(101) surface of α-cristobalite SiO2 with 4.9 Q³ silanols/nm², band of the bend of OH bonded to Si (mixed with the Si-O stretch of OH bonded to Si; motion of the slab's own bonds; the lower in wavenumber of 2 such; 4 modes per cell) at the reacting site after the step O-MoOCl3* + H2O → O-MoOCl2(OH)* + HCl (earlier: MoOCl4 binds at O-H and loses Cl as HCl), 1.6 nm² cell by r2SCAN+rVV10 (remark: such values missed their lab check in r2SCAN+rVV10; the product may have lower forms) → intensity-weighted mean harmonic frequency 974 cm⁻¹